Calculated properties

compound & space group & functional & hyperbolic bandwidth [eV] & average imaginary part of the interband relative permittivity (800–2500 nm) \\
\hline
MgNi$_{6}$Ga$_{5}$ & Cmmm & DFT (r2SCAN) & 0.00 & 15 \\
Y8GaSe4S3 & R-3m & DFT (r2SCAN) & 0.00 & 18 \\
Mg2Co3Ga & P63/mmc & DFT (r2SCAN) & 0.00 & 56 \\
Ca$_{2}$Au$_{3}$Ga$_{2}$ & C2/m & DFT (r2SCAN) & 0.00 & 37 \\